First-principles data

amorphous InGaZnO4 of low density (5.24 g/cm³), O atom (bonded to 1 In, 1 Ga and 1 Zn; 3.76 Å from the defect) at an O vacancy (charge +2; the missing O was bonded to 1 Ga and 2 Zn; nearest metals Zn at 1.9 Å, Zn at 2.0 Å, Ga at 2.2 Å, Zn at 3.3 Å and Ga at 3.5 Å); HSE06 on r2SCAN geometries (remark: such values missed their lab check; a learned potential made the glass); ¹⁷O quadrupolar coupling constant C_Q: 3.05 MHz